{"formula": "reaction Co(iPr-dad)2* → Co(CH3CH(CH3)NCHCNCH(CH3)CH3)(iPr-dad)* + H* on Si-terminated CoSi2(111) precovered with 4.0 CH3 per nm²", "case": "1.49 nm² cell, iPr-dad: 1,4-diisopropyl-1,4-diazabutadiene", "xc": "harmonic transition-state theory on r2SCAN+rVV10//rev-vdW-DF2", "remark": "the same calculation in rev-vdW-DF2 missed its lab check on clean surfaces' barriers; the layer rearranges into a higher form than its reference, and a lower one may exist; may be too fast, as any rise to the separated fragments isn't counted", "log10 of the forward rate coefficient in s⁻¹ at 200 °C": 7.5, "log10 of the forward rate coefficient in s⁻¹ at 300 °C": 8.4, "log10 of the forward rate coefficient in s⁻¹ at 400 °C": 9.0}
{"formula": "CO2 adsorbed on fluorinated rutile SnO2(110), with 4.7 terminal F and 4.7 bridging F per nm²", "case": "coverage 0.78 per nm², intact", "xc": "rev-vdW-DF2//r2SCAN+rVV10", "remark": "not checked against measurements; depends on the slab's thickness", "electronic adsorption energy ΔE_ads, exothermic negative [eV]": -0.22}
{"formula": "MgZnO2", "sg": "Pmc21", "case": "interstitial B, an ordered alloy", "xc": "DD-RSH-CAM", "nearest-neighbour B–O distance, charge state +3 [Å]": 1.37, "nearest-neighbour B–O distance, charge state +1 [Å]": 1.34, "nearest-neighbour B–O distance, charge state 0 [Å]": 1.28}
{"formula": "amorphous In-Ga mixed oxide with a molar In-to-Ga ratio of 1:1", "case": "108 O atoms, sample 6, generated by quenching, no defect introduced", "xc": "LAK on r2SCAN geometries", "remark": "such values missed their lab check; a learned potential made the glass", "all-site mean magnitude of C_Q (e²qQ/h) for ¹⁷O [MHz]": 3.66, "mean absolute value of C_Q (e²qQ/h) for ¹⁷O at the 74 sites bound to 3 metal centres [MHz]": 4.27, "mean absolute value of C_Q (e²qQ/h) for ¹⁷O at the 34 sites bound to 4 metal centres [MHz]": 2.32}
{"formula": "monoclinic Ga2O3", "case": "substitutional W impurity at the Ga site, charge 0, spin 3/2, on the Ga site with 6 O at a mean 2.00 Å, about Cs symmetry, nucleus: Ga with 4 O at 1.82 to 1.86 Å, 3.4 Å from the atom with the most spin, mean of 2 alike", "xc": "DD-PBE0 on HSE06 geometries", "nuclear quadrupole coupling constant (NQCC) of gallium-69 [MHz]": 18.9, "∫(ρ↑ − ρ↓) dV over the atom's Voronoi cell [electrons]": 0.006}
{"formula": "gaseous HfCl2(NH3)⁻", "case": "doublet, in loosely held pieces, anion of: amminedichlorohafnium", "xc": "ωB97X-D3(BJ)", "ZPVE [eV]": 1.016, "lowest harmonic vibrational wavenumber [cm⁻¹]": 20, "maximum harmonic wavenumber ν̃_max [cm⁻¹]": 3589}
{"formula": "bare Cu(111) surface", "case": "band of the skeletal bend at CH bonded to two C (mixed with the skeletal bend at C bonded to two C and N; the 3rd highest in wavenumber of 5 such; one mode per cell) at the reacting site after the step aniline → NHPh* + H* (aniline dissociates at a bond to H), 0.9 nm² supercell", "xc": "r2SCAN+rVV10", "remark": "not checked against measurements; the product may have lower forms", "integrated IR absorption intensity per cell, polarised along the surface normal [km/mol]": 6.7}
{"formula": "Zn-doped 3C-SiC (F-43m) with 3.12% of the Si sites substituted (1.5×10²¹ cm⁻³)", "case": "periodically doped with neutral impurities, r2SCAN cell parameters from before doping, excluding SOC", "xc": "DFT (r2SCAN)", "remark": "not checked against measurements; its carriers are neither clearly free nor bound; the valence band edge is ill-defined", "calculated centroid of the second-lowest minority-spin impurity band in the band gap, measured from the valence band maximum [eV]": 0.48, "calculated band bottom of the second-lowest minority spin impurity band in the band gap above the valence band maximum [eV]": 0.37, "calculated upper edge of the second-lowest minority-channel impurity band within the gap, above the valence-band edge [eV]": 0.60, "occupation of the second-lowest minority-spin in-gap impurity band [%]": 4, "Zn site projection of the second-lowest impurity band in the minority-spin gap [%]": 16, "weight of the second-lowest minority-spin in-gap impurity band on the atoms neighboring Zn [%]": 37}
{"formula": "orthorhombic TiSi2", "sg": "Fddd, #70", "case": "freestanding 0.87 nm (111) film, a<b<c axis convention, 14 atomic layers, both sides ending in Si with the cut 0.28 Å above the next Si layer, ordered layer of adsorbed Cl (4.4 atoms/nm²) on the top surface, evaluated at 300 K for current along [1-10], by projection on atomic spheres", "xc": "DFT (r2SCAN)", "fraction of the ballistic conductance carried by layer 6 from the top (Si) [%]": 1.9, "fraction of the ballistic conductance carried by layer 7 from the top (Si) [%]": 1.9, "fraction of the ballistic conductance carried by layer 8 from the top (Si) [%]": 1.9, "fraction of the ballistic conductance carried by layer 9 from the top (Si) [%]": 1.9, "fraction of the ballistic conductance carried by layer 10 from the top (Ti) [%]": 16.9, "fraction of the ballistic conductance carried by layer 11 from the top (Ti) [%]": 16.5}
{"formula": "bare hexagonal La2O3(0001)", "case": "top La atom (originally bonded to 6 O) carrying 3 Cl and 1 CO (the surface has 3 H on its O atoms), 1.20 nm² cell", "xc": "r2SCAN+rVV10", "remark": "a state may be metastable", "q_Bader(La) [e]": 2.13, "sum of the Bader charges of the ligands [e]": -2.33, "distance the La atom is displaced outwards [Å]": 0.42, "shortest La–surface bond length [Å]": 2.33, "N_b(La–surface), remaining": 4}
{"formula": "pristine Co(0001)", "case": "surface Co atom (bonded to 9 Co, and to N of the adsorbate; 0.3 Å above the adsorbate-free surface's top heavy atom) beside intact adsorbed NMe3, at a coverage of 1.19/nm²", "xc": "r2SCAN on r2SCAN+rVV10 geometries", "ground-state Bader charge of Co [e]": 0.16, "Bader atomic charge q(Co) in the core-hole final state, hole charge counted [e]": 0.04, "site-resolved Co spin moment in the electronic ground state [μ_B]": 1.86, "local spin magnetic moment on Co in the core-hole state [μ_B]": 0.58}
{"formula": "Cu_Si defect 3.4 Å beneath the Si/Ti-terminated (210) surface of TiSi", "case": "cell axes ordered b < c < a", "xc": "rev-vdW-DF2", "Cu z-coordinate relative to the top atoms of the clean slab (positive towards vacuum) [Å]": -3.37, "displacement Δr of Cu from its nominal lattice site [Å]": 0.04, "shortest Cu–Si distance [Å]": 2.30, "shortest Cu–Ti distance [Å]": 2.54, "net Bader charge of Cu [e]": -1.14, "Δr_max (host atoms) [Å]": 0.07}
{"formula": "hydroxylated (101) face of α-cristobalite SiO2 with 4.9 OH nm⁻² present as single silanols", "case": "band of the bend of OH bonded to Hf and Si (one mode per cell) at the reacting site before the step O-Hf(OMe)3* + H2O → O-Hf(OH)(OMe)2* + MeOH (earlier: Hf(OMe)4 monomer binds at O-H and loses OMe as MeOH), 1.6 nm² supercell", "xc": "DFT (PBEsol)", "remark": "not checked against measurements", "integrated IR absorption intensity per cell, polarised along the surface normal [km/mol]": 78}
{"formula": "wurtzite GaN", "case": "Be–Be defect pair (Be_i–Be_Ga), charge +1, atom: Be with 4 N at 1.67 to 1.86 Å, 1 Be at 1.90 Å and 3 Ga at 2.31 to 2.41 Å, part of the defect", "xc": "PBEsol ΔSCF on r2SCAN geometries", "remark": "such values missed their lab check, which had only other elements", "Be 1s BE shift referenced to the beryllium-on-gallium defect with charge -1 [eV]": 1.78}
{"formula": "polar orthorhombic (Pca21) Hf0.5Zr0.5O2 with Sn on 6.25% of the cation sites", "case": "(001) film, -2% biaxial strain, Hf15Zr15Sn2O64 SQS cell, homogeneous polarization switching via the tetragonal phase", "xc": "r2SCAN+rVV10", "remark": "this method missed its lab check; real films switch at far lower fields", "intrinsic coercive field from the maximum slope of the switching path, forward [MV/cm]": 15.1, "intrinsic coercive field from the maximum slope of the switching path, backward [MV/cm]": 16.7}
{"formula": "fluorinated wurtzite ZnO(10-10), with 11.9 F per nm²", "case": "ligand transfer F* + B(NMe2)3 → NMe2* + BF(NMe2)2, which hands NMe2 to a top Zn atom (originally bonded to 4 F and 1 O), 1.34 nm² cell", "xc": "rev-vdW-DF2//r2SCAN+rVV10", "remark": "not checked against measurements; other bonds change too; the surface is metastable, as it has a lower form", "reaction energy from the separated reactants to the adsorbed products, before desorption [eV]": -0.86}
{"formula": "Al(N(CH3)2)3 adsorbed on Al-terminated θ-CuAl2(001) precovered with 2.2 Me-amd per nm²", "case": "1.83 nm² cell, Me-amd: N,N'-dimethylacetamidinate", "xc": "r2SCAN+rVV10//rev-vdW-DF2", "remark": "the same calculation in rev-vdW-DF2 missed its lab check on clean surfaces; the layer rearranges into a higher form than its reference, and a lower one may exist; the layer has a lower arrangement that the search missed", "adsorbate binding energy (negative = attractive) [eV]": -2.15, "change in adsorbate binding energy from the clean surface (positive = weakened, negative = strengthened) [eV]": 0.77}
{"formula": "pristine Ru(0001)", "case": "C atom (in C14H18Ru; bonded to H, 2 C and Ru; one of 4 alike) of reacted Ru(EtCp)2 (rearranged), at a coverage of 0.99/nm²", "xc": "r2SCAN+rVV10", "remark": "other products may be lower", "interatomic distance between bonded C and H atoms [Å]": 1.08, "length of the shortest carbon–carbon bond [Å]": 1.42, "longest C–C bond length [Å]": 1.43, "interatomic distance between bonded C and Ru atoms [Å]": 2.28, "vertical distance above the highest heavy atom of the adsorbate-free surface [Å]": 3.4}
{"formula": "α-Al2O3", "sg": "R-3c, #167", "case": "Ga–C defect pair (Ga_Al–C_O), charge +3, spin 1/2, about C1 symmetry, nucleus: Ga with 5 O at 1.91 to 2.05 Å and 1 C at 2.12 Å, part of the defect, 2.12 Å from the atom with the most spin", "xc": "r2SCAN on HSE06 geometries", "nuclear quadrupole coupling constant (NQCC) of gallium-69 [MHz]": 18.8, "∫(ρ↑ − ρ↓) dV over the atom's Voronoi cell [electrons]": 0.031}
{"formula": "Pb2ZrTiO6", "sg": "R3m", "case": "Pd on Ti's site", "xc": "r2SCAN with HSE06 band edges", "remark": "less sure for a partly filled d or f shell; the host's gap is unsure", "(-2/-4) transition level above the valence band [eV]": 2.50, "(-2/-4) transition level below the conduction band [eV]": 1.37}
{"formula": "formation of [Hf(C4H3O5)(OH)(H2O)3] from [Hf(OH)4(H2O)2] and C4H6O5 in aqueous solution with release of 2 H2O", "case": "ligand, in any protonation state: L-malate", "xc": "r2SCAN-D4/SMD//B3LYP-D4 with no outer waters", "remark": "not checked against measurements, and ωB97M-V/SMD's mean absolute error on binding constants is 9.3 log units", "logarithm of the equilibrium constant (log_10 K) at 25 °C": 8.9}
{"formula": "surface-bound SiCH3 on (210)-oriented HfSi (silicon termination, axial lengths b < c < a)", "xc": "RPBE//rev-vdW-DF2", "remark": "the same calculation in rev-vdW-DF2 missed its lab check", "ΔE_form with CH4, SiH4 and H2 gases as the energy reference [eV]": 0.80}
{"formula": "InP", "sg": "F-43m", "case": "Se on P's site at the P core of the 30° Shockley partial, Burgers vector 1/6⟨112⟩, line along ⟨110⟩, glide plane (111), core structure: glide set, with its core atoms paired along the line, one defect per 16.7 Å of line", "xc": "HSE06 on r2SCAN geometries", "remark": "not checked against measurements", "equilibrium charge state q at the dislocation core for E_F = E_VBM + E_g/2 [e]": 1, "lowest-formation-energy charge state in the bulk crystal, E_F at midgap [e]": 1}
{"formula": "bare TiO2 anatase (101) surface", "case": "F atom (in C4F6; bonded to C; F-C 1.34 Å; one of 3 alike) of reacted hexafluorobutadiene (rearranged), at a coverage of 0.86/nm²", "xc": "PBEsol ΔSCF on r2SCAN+rVV10 geometries", "remark": "not checked against measurements; other products may be lower", "F 1s BE shift from gas-phase C4F6 F bonded to C with a 1.31 Å F–C bond [eV]": -1.36}
{"formula": "reaction SiH3N(CH3)2* → SiH2N(CH3)2* + H* on Si-terminated PtSi(011) (axes b < a < c) precovered with 3.8 PF3 per nm²", "case": "1.58 nm² surface supercell", "xc": "r2SCAN+rVV10//rev-vdW-DF2", "remark": "the same calculation in rev-vdW-DF2 missed its lab check on clean surfaces' barriers; counts from the reactant's rearranged layer", "ΔE_TS relative to the clean surface (gas-phase reference for both) [eV]": 0.45}
{"formula": "Si(100)-(2×1) with NH2-Si-Si-H dimers, all oriented the same way along the row", "case": "reaction N-H* + HfCl4 → N-HfCl3* + HCl (first ligand exchange), surface cell area 1.18 nm²", "xc": "rev-vdW-DF2//r2SCAN+rVV10", "remark": "r2SCAN+rVV10 missed its lab check on barriers; a higher saddle may lie on the way; the path ends above the lowest product, and the step's own rise may be far lower", "energetic span of the reaction path, desorption included (largest rise from any state to a later one) [eV]": 2.06}
{"formula": "the aqueous cleavage of the Si-O bond of SiF3-OAl(OH)2(H2O) (a cluster model of a silicate of Al) by HF", "case": "3 further explicit waters, etchant at 1 mol/L, associative path", "xc": "r2SCAN-D4/SMD//B3LYP-D4", "remark": "this method missed its lab check; includes the metal's uptake of water; the metal may hold too few waters; forms with a further bridge, which can be much lower, were left out", "complexation free energy at 25 °C (reactant complex minus separated reactants) [kJ mol⁻¹]": -25.6, "ΔG‡(TS1) vs. separated reactants (Si–F formation, 25 °C) [kJ mol⁻¹]": -6.1, "G_rel of the 1st intermediate (adduct, T = 25 °C, referenced to separated reactants) [kJ mol⁻¹]": -26.8, "ΔG(separated reactants → TS2) at 25 °C (H transfer) [kJ mol⁻¹]": -19.4, "ΔG of the second intermediate vs. separated reactants (adduct, 25 °C) [kJ mol⁻¹]": -20.2, "ΔG(isolated reactants → TS3) at 25 °C with the Si-O bond forming in TS3 [kJ mol⁻¹]": 7.2}
{"formula": "baddeleyite-type HfO2", "case": "N–Ca defect pair (N_O–Ca_Hf), defect charge -2, S = 1/2, O position (4 × Hf, d_avg = 2.20 Å), ~C1 point symmetry", "xc": "r2SCAN on HSE06 geometries", "combined contribution of all calcium atoms to the net spin magnetisation [electrons]": 0.03, "combined contribution of all hafnium atoms to the net spin magnetisation [electrons]": -0.01, "combined contribution of all nitrogen atoms to the net spin magnetisation [electrons]": 0.81, "combined contribution of all oxygen atoms to the net spin magnetisation [electrons]": 0.17}
{"formula": "Sn-doped InAlP2 (P-4m2, 6.25% of Al sites substituted, 6.8×10²⁰ cm⁻³)", "case": "ordered alloy, periodically repeated neutral dopants, lattice constants fixed at the undoped r2SCAN values, no SOC", "xc": "LAK on r2SCAN geometries", "remark": "not checked against measurements", "calculated ⟨E⟩ − E_v of the majority-spin impurity band in the bandgap [eV]": 2.00, "calculated energy of the in-gap impurity band bottom in the majority-spin channel with respect to the valence band edge [eV]": 1.85, "calculated top of the majority-spin in-gap impurity band relative to the VBM [eV]": 2.09, "occupancy of the majority-spin in-gap impurity band [%]": 100, "weight of the majority-spin in-gap impurity states on the Sn site [%]": 30, "contribution of the atoms neighboring Sn to the majority-spin in-gap impurity band [%]": 47}
{"formula": "amorphous Ga-Zn mixed oxide with a molar Ga-to-Zn ratio of 5:1", "case": "H atom (neighbours Zn at 1.61 Å (which has 3 O), Ga at 1.75 Å (4 O); nearest O at 2.35 and 2.41 Å) at interstitial H (charge -1; as H on metal; nearest metals Zn at 1.6 Å, Ga at 1.7 Å, Ga at 3.0 Å, Ga at 3.1 Å and Ga at 3.6 Å)", "xc": "LAK on r2SCAN geometries", "remark": "such values missed their lab check, which had only other elements; a learned potential made the glass; usually not the lowest form at this charge", "²H QCC (C_Q) [MHz]": 0.068, "EFG asymmetry parameter η": 0.42}
{"formula": "product complex of the gas-phase protolysis TaCp(CO)4 + CH3OH → Ta(CH3O)(CO)4 + CpH", "case": "spin singlet", "xc": "PW6B95-D3(BJ)//ωB97X-D3(BJ)", "remark": "not checked against measurements", "enthalpy relative to the separated reactants at 298 K [kJ mol⁻¹]": 89.3}
{"formula": "cubic W", "sg": "Pm-3n, #223", "case": "Ni diffusion via vacancies, W-site substitutional–vacancy pair, vacancy also on the W site", "xc": "optB86b-vdW on r2SCAN geometries", "remark": "not checked against measurements", "in-plane migration barrier, (001) plane [eV]": 2.79, "upper bound on the migration barrier for three-dimensional diffusion [eV]": 2.81, "highest saddle-point energy for solute jumps, relative to the most stable solute–vacancy pair [eV]": 2.70, "impurity–vacancy binding energy (positive if attractive) [eV]": 0.11}